Computed values

r²SCAN+rVV10 run on a free-standing (201) film of 8 cation layers cut from antipolar orthorhombic (Pbca) ZrO2, indexed on a 10.1 × 5.3 × 5.1 Å cell, with 3 H2O taken up on each face per 75 Å² cell (remark: the same calculation in HSE06 missed its lab check; sensitive to the arrangement of H; the k-mesh can miss a band edge) finished: ionisation energy (from the bulk band edge, mean of both faces) = 6.80 eV
r²SCAN+rVV10 run on a free-standing (001) film of 6 cation layers cut from polar orthorhombic (Pca21) HfO2, polar axis c, 1×2 cell, with 2 × (OH⁻ added on the positive face and H⁺ added on the negative face), doped with 1 Nb for Hf and 1 N for O per 52 Å² cell, dopants in the middle layers (remark: not checked against measurements; sensitive to the arrangement of H; the k-mesh can miss a band edge) finished: ionisation energy (polarization's positive face) = 6.43 eV, ionisation energy (polarization's negative face) = 5.21 eV, electron affinity (polarization's positive face) = 3.06 eV, electron affinity (polarization's negative face) = 1.84 eV, computed band gap (counting any surface states) = 3.37 eV